First-principles data

Within RPBE//r²SCAN+rVV10, the reaction H(g) → H(surface) on initially bare Al(110), after adsorbing 6.7 H per nm² (0.90 nm² cell) (remark: r2SCAN+rVV10 missed its lab check; a rebuilt layer, which a real surface needn't reach) is found to have a mean reaction energy (from zero up to this coverage) of -2.19 eV.